Simulation summary

SrZn2OTe2 in R3m; the Wannier-Mott model (on r2SCAN's masses and permittivity) (remark: by the Wannier-Mott model); calculated exciton binding energy included in the optical gap 0.04 eV
HgTiO3 in R3c; the Wannier-Mott model (on r2SCAN's masses and permittivity) (remark: by the Wannier-Mott model); calculated exciton binding energy included in the optical gap 0.12 eV
Al<sub>3</sub>Zn<sub>2</sub>MgSb<sub>3</sub>Te<sub>3</sub> in P2<sub>1</sub>; the Wannier-Mott model (on r2SCAN's masses and permittivity) (remark: by the Wannier-Mott model); calculated exciton binding energy included in the optical gap 0.02 eV